Computed values

According to transition-state theory on rev-vdW-DF2//r2SCAN+rVV10, RuO4 adsorbed on a full inhibitor layer of trimethoxy(propyl)silane (bound by Si(nPr)(OMe)3 + H* → SiC5H13O2* + CH4O; 2.8 per nm²) on OH-terminated amorphous SiO2 (4.1 OH nm⁻²) (1.45 nm² surface unit cell, gas-phase pressure of 10 Pa) (remark: not checked against measurements; one patch of a glass that a learned potential made; the slab has a lower form; with estimated vibrations) has a log10 θ_mol,eq (fractional, non-reactive) at 250 °C of -9.3. At the transition-state theory on optB88-vdW//r2SCAN+rVV10 level, (dimethylamino)trimethylsilane adsorbed on amorphous HfO2 with a surface F density of 6.7 nm⁻² (1.19 nm² surface unit cell, gas-phase pressure of 10 Pa) (remark: not checked against measurements; one patch of a glass that a learned potential made; the slab has a lower form) shows a log10 θ_mol,eq (fractional, non-reactive) at 250 °C of -1.3. According to transition-state theory on optB88-vdW//r2SCAN+rVV10, tetraisopropoxohafnium adsorbed on a full inhibitor layer of butanethiol (bound by BuSH → C4H9S* + ½ H2; 5.7 per nm²), less one molecule per cell, on bare ruthenium(0001) (1.57 nm² surface unit cell, gas-phase pressure of 10 Pa) (remark: not checked against measurements; with estimated vibrations) has a log10 θ_mol,eq (fractional, non-reactive) at 250 °C of -3.6. At the transition-state theory on optB88-vdW//r2SCAN+rVV10 level, MoOCl4 adsorbed on a full inhibitor layer of acetylacetone (enol) (bound by Hacac → C5H7O2* + ½ H2; 3.3 per nm²) on bare Mo(110) (1.54 nm² cell, gas at 10 Pa) (remark: not checked against measurements; each molecule is taken to wait as the bound ion; the adsorbed precursor is ionized, so this holds only at about one per cell; with estimated vibrations) shows a log10 θ_mol,eq (fractional, non-reactive) at 400 °C of -0.1. According to transition-state theory on rev-vdW-DF2//r2SCAN+rVV10, Mo(CO)6 adsorbed on a full inhibitor layer of ethanethiol (bound by EtSH + OH* → C2H5S* + H2O; 4.5 per nm²) on amorphous Al2O3 with 7.2 OH per nm² (1.11 nm² cell, gas at 10 Pa) (remark: not checked against measurements; one patch of a glass that a learned potential made; the slab has a lower form; with estimated vibrations) has a log10 θ_mol,eq (fractional, non-reactive) at 250 °C of -9.8. According to transition-state theory on rev-vdW-DF2//r2SCAN+rVV10, dicarbonyl(methylcyclopentadienyl)(nitrosyl)molybdenum adsorbed on a full inhibitor layer of bis(dimethylamino)dimethylsilane (bound by SiMe2(NMe2)2 → SiC4H12N* + C2H6N*; 1.3 per nm²), less one molecule per cell, on bare tungsten(110) (1.48 nm² surface unit cell, gas-phase pressure of 10 Pa) (remark: not checked against measurements; with estimated vibrations) has a log10 θ_mol,eq (fractional, non-reactive) at 250 °C of 0.0. According to transition-state theory on r2SCAN+rVV10, Hf(NO3)4 adsorbed on a full inhibitor layer of acetic acid (bound by AcOH + NH2* → C2H3O2* + NH3; 4.3 per nm²) on amorphous Si3N4 with 4.3 NH2 and 4.3 NH per 100 Å² of surface (1.16 nm² surface unit cell, gas-phase pressure of 10 Pa) (remark: not checked against measurements; one patch of a glass that a learned potential made; the slab has a lower form; with estimated vibrations) has a log10 θ_mol,eq (fractional, non-reactive) at 250 °C of -4.3. At the transition-state theory on r2SCAN+rVV10 level, tricarbonyl(trimethylenemethane)ruthenium adsorbed on a full inhibitor layer of N,N-dimethylaniline (bound by PhNMe2 → C8H10N* + ½ H2; 2.2 per nm²) on pristine TiN(100) (1.78 nm² surface unit cell, gas-phase pressure of 10 Pa) (remark: not checked against measurements; its electronic state is in doubt; with estimated vibrations) shows a log10 θ_mol,eq (fractional, non-reactive) at 250 °C of -8.8.